Simulation summary

compound  space group  method  transverse elastic wave velocity in the polycrystal [km/s]  Debye temperature from elastic constants [K]
Ta4ReMo2Ir  Pmmm, no. 47  hybrid DFT (HSE06)  2.858  374.6
Ag4Al2Ga  Pm, no. 6  PET-MAD-S 1.6 (machine-learned potential)  1.790  234.7
Fe9Se7S  F-43m, no. 216  SevenNet-l3i5 (machine-learned potential)  1.574  209.8
MnGaGe  P4/nmm  DFT-PBEsol  2.856  390.1
Al5PSb4  Imm2, no. 44  PET-MAD-S 1.6 (machine-learned potential)  2.797  306.8
BaEu3H4Cl4  I4mm  PET-OMat-S (machine-learned potential)  1.917  233.7
TaPbSeS  C2/m, no. 12  MACE-MPA-0 (machine-learned potential)  1.444  168.8
Ta2VFe3  P63/mmc, no. 194  DFT-PBEsol  2.611  371.8
Ba3In2Bi2Sb2  Cm, no. 8  MACE-MPA-0 (machine-learned potential)  1.315  129.9
La2CoSiGe  Cm, no. 8  PET-OMat-S (machine-learned potential)  2.154  253.4
Fr2Na3LiP2  Pm  DFT-PBEsol  1.341  143.6
W3TaMo2Al2  Pmm2, no. 25  EAM (force field)  2.934  381.2